Computed values

Formula; System; Method; Remark; Result
O_i near the SiO2/4H-SiC interface, polar (0001) and (000-1) faces; 2.2 Å into the 4H-SiC from interface 2, the C face, (000-1), of 4H-SiC against SiO2, bonded to 3 Si at charge +2, bonded to 1 C + 2 Si at charge -2; HSE06; "one site in one model; includes a wider rearrangement of the stack; involves a charge that breaks a bond of the interface's own; the defect moves or rebonds away from this site; its depth differs with its charge; this method missed its lab check"; "(+1/0) charge transition level above the VBM of amorphous SiO2 4.05 eV; trap depth below the conduction band of amorphous SiO2, +1/0 transition 3.42 eV"
O interstitial near the m-HfO2(001)/a-SiO2 interface; 5.5 Å from interface 1 in a-SiO2, bonded to 1 O for q = +2 and to 2 Si for q = -2; HSE06; "one site in one model; a metastable level; includes a wider rearrangement of the stack; the defect moves or rebonds away from this site; its depth differs with its charge; this method missed its lab check"; "(0/-1) charge transition level above the VBM of amorphous SiO2 3.98 eV; trap depth below the conduction band of amorphous SiO2, 0/-1 transition 3.49 eV"
O interstitial near the o-Hf0.5Zr0.5O2(100)/a-SiO2 interface; 0.4 Å into the orthorhombic Hf0.5Zr0.5O2 from interface 2, bonded to 1 Hf + 1 Si + 1 Zr at charge +2, bonded to 1 Hf + 1 Si + 1 Zr at charge -2; HSE06; "one site in one model; a metastable level; the defect moves or rebonds away from this site; this method missed its lab check"; "(-1/-2) charge transition level above the VBM of amorphous SiO2 1.92 eV; trap depth below the conduction band of amorphous SiO2, -1/-2 transition 5.55 eV"